1. Al₃La₂Pt₄Si in #115, Ni-on-Pt substitution (site 1 of 3), 1 out of 16: PBEsol substitution energy 1.31 eV
2. P₂SrZn₂ in #164, Al-on-Zn substitution, 1 out of 12: AM05 (remark: doubtful: it includes the strain energy of another functional's geometry) substitution energy 0.16 eV
3. Mo₃Se₄Te₄Ti in #156, Bi-on-Se substitution (site 2 of 4), 1 out of 12: LDA (remark: doubtful: it includes the strain energy of another functional's geometry) substitution energy 1.68 eV
4. Ba₂Ga₃Ge₄In in #115, Zn-on-In substitution, 1 out of 4: SOGGA (remark: doubtful: it includes the strain energy of another functional's geometry) substitution energy -0.30 eV
5. Ni₂Se₄Zn in #141, Al-on-Zn substitution, 1 out of 4: PET-OMat-S (machine-learned potential) substitution energy -0.41 eV
6. MoNNa₅O₄ in #63, C-on-N substitution, 1 out of 4: HSE06 substitution energy 3.86 eV
7. FePTa₄ in #124, W-on-Ta substitution, 1 out of 16: TM (remark: doubtful: it includes the strain energy of another functional's geometry) substitution energy 0.46 eV
8. Cd₃InO₆Sc in #160, Zn-on-In substitution, 1 out of 4: r²SCAN substitution energy 3.06 eV